Calculated properties

formula	symmetry	system	method	remark	surface energy [J/m2]
AlIr2Sb2Ta(101)	I-42d	-	r²SCAN+rVV10	-	1.80
ordered Tl3CdBr1.5Cl3.5(10-3)	Pm	-	r²SCAN+rVV10	-	0.26
Cu2O4Y(111)	C2/c	-	r²SCAN+U+rVV10	-	1.55
ordered Mg0.25Zn0.75S(210)	P-43m	-	r²SCAN+rVV10	-	0.89
NbV2O6	P21	(101) surface	r²SCAN	-	1.11
Au2Cu6Pd4Y(010)	Cm	-	r²SCAN	-	1.52
Au3Re4Ta8(001)	I4/mmm	-	r²SCAN	-	1.51
Pd5Sb3(31-3)	C2/c	-	r²SCAN	-	0.65
realgar (As4S4)	P21/c	(111) surface	r²SCAN+rVV10	-	0.17
BiCs3S4(110)	Pnma	-	r²SCAN	-	0.17
FeGe(101)	P4/mmm	-	r²SCAN	-	0.45
Tl3Sc5O12	Pm	(100) surface	r²SCAN	-	1.32
BCLi(0001)	P63/mmc	-	r²SCAN	may be polar	2.09
Al2FO5Sb(100)	Pnma	-	r²SCAN	-	1.27
SbScSe4Tl2(01-12)	R-3m	-	r²SCAN+rVV10	-	0.45
β-NaFeO2-type GeN2Zn(010)	-	-	r²SCAN	-	1.87
O9Ta2Zn4(110)	Pbcn	-	r²SCAN	-	0.96
NaO4Ti5(0001)	P63mc	-	r²SCAN+rVV10	-	1.28
SrNiIn4	Cmcm	(112) surface, no spin	r²SCAN	-	0.75
BRu(20-21)	P-6m2	-	r²SCAN	-	3.08
Ni3Ga2GeSi3	Cm	(301) surface, no spin	r²SCAN	-	1.23
Al2GeO5(21-4)	P-1	-	r²SCAN	-	1.70
ordered TiTa0.5Nb0.5C2(001)	I-4m2	-	PBEsol	-	1.80
BaInPdPtTl(103)	P4/nmm	-	r²SCAN	-	0.73